Calculated properties

reaction Mo((CH3)3CN)2(HN(CH3)2)(NH2)* → Mo((CH3)3CN)2(NH2)* + HN(CH3)2* on Mo/N-terminated β-Mo2N(001) / r2SCAN+rVV10//rev-vdW-DF2 (remark: the same calculation in rev-vdW-DF2 missed its lab check; the program warned about an electronic state; the barrier may be too low, as DFT didn't follow the whole path) / transition-state energy relative to the adsorbed reactant: 0.26 eV
ZrO2 (polar orthorhombic Pca2₁) doped with Er on 6.25% of the cation sublattice and charge-balanced by vacancies on 1.56% of O sites, mechanically free, single Zr30Er2O63 SQS, monodomain, long axis as 1, polarization as 3, sign of P taken from the fluorite reference / r2SCAN (remark: not checked against measurements) / elastic stiffness constant C44: 80 GPa / elastic stiffness constant C55: 72 GPa / elastic stiffness constant C66: 107 GPa
isolated system of one neutral krypton atom and one neutral ruthenium atom, b = 0 trajectory on the lowest electronic state found, as a function of relative translational energy / scalar-relativistic PBE0 (remark: not checked against measurements) / apsis of the collision at 1000 eV: 0.647 Å / apsis of the collision at 3000 eV: 0.4638 Å
gas-phase dissociative electron attachment e⁻ + GeEtCl → GeEt⁻ + Cl / PBE0-D3(BJ)//ωB97X-D3(BJ) (remark: not checked against measurements) / 0 K thermochemical limit for the reaction: 3.26 eV
gaseous PdOCl⁻, triplet, anion of: chlorooxopalladium / ωB97X-D3(BJ) / harmonic vibrational frequency of mode 1 of 4 (ascending order): 109 cm⁻¹ / harmonic vibrational frequency of mode 2 of 4 (ascending order): 109 cm⁻¹ / harmonic vibrational frequency of mode 3 of 4 (ascending order): 304 cm⁻¹ / harmonic vibrational frequency of mode 4 of 4 (ascending order): 753 cm⁻¹
gaseous CoCl2(AsH3), name: (arsine)dichlorocobalt / r2SCAN-D4//ωB97X-D3(BJ) (remark: not checked against measurements) / IE_v: 8.75 eV / EA_v: 2.03 eV / adiabatic electron affinity: 2.22 eV / first VDE of the corresponding monoanion: 2.43 eV
Al(N(CH3)2)(Me-amd) adsorbed on Al/Co-terminated CoAl(110), Me-amd: N,N'-dimethylacetamidinate / rev-vdW-DF2 / carbon–carbon bond length in the adsorbate: 1.49 Å
Cl-covered Si(110), neutral Sn atom on Si's site, 1.25 nm² surface cell / HSE06-D3(BJ)//r2SCAN+rVV10 (remark: r2SCAN+rVV10 missed its lab check; includes the strain of a crowded layer) / surface segregation energy from the 6th atomic layer, negative if favorable: 0.27 eV / segregation energy from the 6th to the 2nd atomic layer, negative if favorable: 0.02 eV / E_seg (layer 6 → layer 3), negative if favorable: -0.03 eV / ΔE(6→4), negative when favorable: -0.03 eV